Calculated properties

A Se_S⁰ center (site 1 of 2) in TiSn₄S₂Se₈ in P3m1, #156 (calculated in a cell of 60 atoms) was studied in HSEsol+SOC (remark: doubtful: the cells may differ in a second way, such as a distortion that only some of them made, so their differences needn't come from the stated change), where its calculated maximum bandgap in the neighbourhood of the Fermi energy equals 0.604 eV and its calculated energy separation between the highest filled and lowest empty states equals 0.604 eV.